Computed values

| Crystal | System | Functional | Remark | Result |
|---|---|---|---|---|
| a-InGaZnO (In:Ga:Zn = 3:1:1) | In atom (bonded to 6 O at 2.15 to 2.41 Å), melt-quench model no. 7, without defects | r²SCAN with semicore states | such values missed their lab check, which had only other elements; a learned potential made the glass | quadrupole coupling C_Q of ¹¹⁵In 219 MHz |
| a-InGaZnO (In:Ga:Zn = 4:1:1) | In atom (bonded to 6 O; 2.76 Å from the defect) at interstitial H (charge -1; as H on metal; nearest metals Ga at 1.6 Å, In at 2.8 Å, In at 3.1 Å, In at 3.3 Å and Ga at 3.3 Å) | HSE06 on r²SCAN geometries | such values missed their lab check, which had only other elements; a learned potential made the glass; usually not the lowest form at this charge | quadrupole coupling C_Q of ¹¹⁵In 178 MHz |
| a-InGaZnO (In:Ga:Zn = 10:1:1) | In atom (neighbours O at 2.10, 2.16, 2.17 and 2.36 Å; H at 1.85 Å; nearest metal Zn at 2.96 Å; 1.85 Å from the defect) at an O vacancy with one H 3.6 Å away (charge -1; as H on metal; the missing O was bonded to 3 In and 1 Zn; the metals nearest to the vacant site are In at 1.7 Å, In at 2.0 Å, In at 2.3 Å, In at 3.5 Å and In at 3.9 Å) | r²SCAN | such values missed their lab check, which had only other elements; a learned potential made the glass; it may ionize in a larger cell; metals trap two of the electrons, and in HSE06 such forms are almost never as stable as charge +1 | quadrupole coupling C_Q of ¹¹⁵In -133 MHz; field-gradient asymmetry η 0.67 |
| amorphous ternary oxide containing indium and zinc in a mole ratio of 5 to 1 | In atom (bonded to 6 O; 3.62 Å from the defect) at an O vacancy (charge +2; the missing O was bonded to 4 In; nearest metals In at 2.1 Å, In at 2.4 Å, In at 2.6 Å, In at 3.1 Å and In at 3.1 Å) | HSE06 on r²SCAN geometries | such values missed their lab check, which had only other elements; a learned potential made the glass | quadrupole coupling C_Q of ¹¹⁵In -242 MHz |
| amorphous ternary oxide containing indium and gallium in a mole ratio of 1 to 1 | In atom (with a share of the trapped electrons; neighbours O at 2.11, 2.18, 2.22 and 2.32 Å; nearest metal In at 2.96 Å; 2.6 Å from the defect) at interstitial H (charge -1; as a hydroxyl; nearest metals Ga at 2.4 Å, In at 2.5 Å, In at 2.6 Å, Ga at 3.1 Å and In at 3.2 Å) | LAK on r²SCAN geometries | such values missed their lab check, which had only other elements; a learned potential made the glass; metals trap two of the electrons, and in HSE06 such forms are almost never as stable as charge +1; includes a lasting rearrangement of the glass; the sign means little, as η is near 1 | quadrupole coupling C_Q of ¹¹⁵In -154 MHz; field-gradient asymmetry η 0.81 |
| amorphous ternary oxide containing indium and gallium in a mole ratio of 3 to 1 | In atom (with a share of the trapped electrons; neighbours O at 2.07, 2.22 and 2.33 Å; nearest metal In at 3.06 Å; 4.11 Å from the defect) at interstitial H (charge -1; as a hydroxyl; nearest metals In at 2.3 Å, In at 2.4 Å, In at 2.7 Å, In at 2.9 Å and In at 2.9 Å) | LAK on r²SCAN geometries | such values missed their lab check, which had only other elements; a learned potential made the glass; metals trap two of the electrons, and in HSE06 such forms are almost never as stable as charge +1 | quadrupole coupling C_Q of ¹¹⁵In -371 MHz; field-gradient asymmetry η 0.47 |
| amorphous ternary oxide containing indium and gallium in a mole ratio of 2 to 1 | In atom (bonded to 6 O; 3.86 Å from the defect) at interstitial H (charge -1; as a hydroxyl; nearest metals In at 2.5 Å, In at 2.6 Å, In at 2.7 Å, Ga at 2.8 Å and Ga at 3.1 Å) | LAK on r²SCAN geometries | such values missed their lab check, which had only other elements; a learned potential made the glass; metals trap two of the electrons, and in HSE06 such forms are almost never as stable as charge +1; includes a lasting rearrangement of the glass | quadrupole coupling C_Q of ¹¹⁵In 202 MHz |
| a-InGaZnO (In:Ga:Zn = 1:2:1) | In atom (bonded to 5 O; 3.59 Å from the defect) at an O vacancy holding two H (charge 0; as two H on metals; the missing O was bonded to 2 Ga and 1 Zn; nearest metals Ga at 1.7 Å, Zn at 2.6 Å, Ga at 2.6 Å, Ga at 3.1 Å and Ga at 3.1 Å) | HSE06 on r²SCAN geometries | such values missed their lab check, which had only other elements; a learned potential made the glass; includes a lasting rearrangement of the glass | quadrupole coupling C_Q of ¹¹⁵In -119 MHz |